Calculated properties

Q: What does hybrid DFT (HSE06) give for YCu2BS4 (space group I-42m)?
A: The computed direct band gap is 0.87 eV, the crystal density is 4.48 g/cm³ and the formation energy ΔE_cp relative to the most competing phases is 54 meV/atom.

Q: What does hybrid DFT (HSE06) give for K3Cu3Si2O7 (space group R32)?
A: The computed direct band gap is 4.02 eV.